Compound  Symmetry  Case  Method  Result
wurtzite GaN alloyed with Ca and Hf at 8.33% and 8.33% of the cation sites, respectively  -  (0001) film, biaxial strain ε = 0%, one quasi-random cation arrangement in a Ga40Ca4Hf4N48 cell  r2SCAN+rVV10  theoretical density 6.231 g/cm³; effective polar phonon wavenumber perpendicular to c 525 1/cm; effective polar phonon frequency for E ∥ c 475 1/cm
wurtzite Al0.67Sc0.33N alloyed with Zn and Hf at 8.33% and 8.33% of the cation sites, respectively  -  zero stress, one Al24Sc16Hf4Zn4N48 special quasirandom structure (SQS)  r2SCAN+rVV10  theoretical density 4.364 g/cm³; effective polar phonon wavenumber perpendicular to c 585 1/cm; effective polar phonon frequency for E ∥ c 429 1/cm
Al3Zr  I4/mmm, tetragonal  random distribution of interstitial oxygen, D0₂₃-type, 5.8 for every 100 host lattice sites  DFT (PBEsol)  calculated density 4.14 g/cm³; relative volume difference from the pristine crystal with the same number of sites (uncertain by 0.5 percentage points or more) 3.2 %
La-doped wurtzite GaN with La on 33.3% of cation sites  -  (0001) film, biaxial strain ε = +1%, one quasi-random cation arrangement in a Ga32La16N48 cell  r2SCAN+rVV10  theoretical density 6.237 g/cm³; effective polar phonon wavenumber perpendicular to c 366 1/cm; effective polar phonon frequency for E ∥ c 328 1/cm